Computed values

[hybrid DFT (HSE06)] Ga2AlP2As in P-3m1, trigonal, at 6 gigapascals: softest optical mode frequency at q = 0 (negative if unstable) = 89.06 cm⁻¹
[PBEsol+SOC] TbRu2B2 in I4/mmm, tetragonal, -0.5% uniaxial deformation along [110]: magnetic moment = 1.21 μB/atom
[DFT (r2SCAN)] Ge2SiC in P-4m2, tetragonal: average volume per atom = 16.4 Å³ per atom
[DFT (PBEsol)] Pt3Zn5 in Cmmm: θD from the mean sound velocity = 296.8 K